DFT results

Formula; Space group; System; Functional; Remark; Formation energy [eV]
In2Mg3Pd4; P-3m1; neutral Pd-on-In antisite (Pd(In)), 36-atom supercell, elemental reference states; HSE06; doubtful: it includes the strain energy of another functional's geometry; 0.39
N6NbTi4Zr; P3m1; neutral Zr-on-Nb antisite (Zr(Nb)), 48-atom supercell, elemental reference states; PBEsol; doubtful: the cells may differ in a second way, such as a distortion that only some of them made, so their differences needn't come from the stated change; -1.23